First-principles data

According to r²SCAN+rVV10, tetragonal BaSbSe2F (P4/nmm, #129) has a hole mass (in the ab plane) of 0.052 m_e and a hole mass (along c) of 12 m_e.